Simulation summary

La2Ni3Zn5 (space group P-4m2) was studied in r²SCAN, where its reflectance (λ = 450 nm) equals 57 %, its reflectance (λ = 550 nm) equals 63 %, its reflectance (λ = 633 nm) equals 65 % and its reflectance (λ = 650 nm) equals 66 %.
monoclinic Ag4 Au3 Ga2 (space group No. 12) was studied in r²SCAN, where its reflectance (λ = 450 nm) equals 70 %, its reflectance (λ = 550 nm) equals 77 %, its reflectance (λ = 633 nm) equals 79 % and its reflectance (λ = 650 nm) equals 79 %.
monoclinic Ag2 Cu1 La1 (space group No. 15) was studied in r²SCAN, where its reflectance (λ = 450 nm) equals 45 %, its reflectance (λ = 550 nm) equals 50 %, its reflectance (λ = 633 nm) equals 53 % and its reflectance (λ = 650 nm) equals 52 %.
hexagonal Ca2 P7 Ru12 (space group No. 174) was studied in r²SCAN, where its reflectance (λ = 450 nm) equals 50 %, its reflectance (λ = 550 nm) equals 52 %, its reflectance (λ = 633 nm) equals 55 % and its reflectance (λ = 650 nm) equals 55 %.
Within r²SCAN, hexagonal Al1 C2 Ge1 Zr4 (space group No. 187) is found to have a reflectance (λ = 450 nm) of 45 %, a reflectance (λ = 550 nm) of 46 %, a reflectance (λ = 633 nm) of 48 % and a reflectance (λ = 650 nm) of 49 %.
Y6BiSb3Te2 (space group C2/m) was studied in r2SCAN+rVV10, where its reflectance (λ = 450 nm) equals 37 %, its reflectance (λ = 550 nm) equals 35 %, its reflectance (λ = 633 nm) equals 31 % and its reflectance (λ = 650 nm) equals 31 %.
Within r²SCAN, tetragonal Ca1 Ge2 Zn2 (space group No. 139) is found to have a reflectance (λ = 450 nm) of 58 %, a reflectance (λ = 550 nm) of 52 %, a reflectance (λ = 633 nm) of 52 % and a reflectance (λ = 650 nm) of 52 %.
Within r²SCAN, monoclinic Ca2 Pt1 Sn2 (space group No. 12) is found to have a reflectance (λ = 450 nm) of 50 %, a reflectance (λ = 550 nm) of 42 %, a reflectance (λ = 633 nm) of 45 % and a reflectance (λ = 650 nm) of 47 %.